| compound | symmetry | system | method | ¹³C Fermi contact term a [MHz] | dipolar ¹³C hyperfine coupling constant T (A∥ = a_iso + 2T) [MHz] | spin-up minus spin-down electron count in the atom's Voronoi cell [electrons] | s-orbital spin population in the atom's PAW sphere [electrons] | local p-channel spin population (PAW-sphere projection) [electrons] |
|---|---|---|---|---|---|---|---|---|
| 4H-SiC | P63mc | interstitial C, 4H polytype, charge +1, spin 1/2, about C1 symmetry, nucleus: C with 4 Si at 1.84 to 1.90 Å, 2.79 Å from the atom with the most spin | DFT-HSE06 | 23.8 | 4.30 | 0.041 | 0.004 | 0.022 |